{"compound": "aqueous [Au(HSO4)(OH)(H2O)2]⁺", "system": "square planar, singlet, ligand bound by 1 sulfuryl O, protonated at sulfuryl O; ligand, in any protonation state: sulfate", "method": "ωB97M-V/SMD//B3LYP-D4 with no outer waters", "Au charge in Knizia's intrinsic atomic orbital scheme [e]": 1.53, "intrinsic atomic orbital charge on the hydrogen sulfate ligand [e]": -0.7, "average net charge per water ligand from IAO population analysis [e]": 0.26, "q_IAO(OH ligand) [e]": -0.36, "charge of the most positive hydrogen atom in the intrinsic atomic orbital basis [e]": 0.473}
{"compound": "[Au(C6H4N3)(H2O)] in water", "system": "linear, singlet, ligand bound by 1 ring N; ligand, in any protonation state: benzotriazole", "method": "ωB97M-V/SMD//B3LYP-D4 with no outer waters", "Au charge in Knizia's intrinsic atomic orbital scheme [e]": 0.51, "intrinsic atomic orbital charge on the benzotriazole ligand [e]": -0.69, "IAO fragment charge of coordinated H2O [e]": 0.18, "charge of the most positive hydrogen atom in the intrinsic atomic orbital basis [e]": 0.453}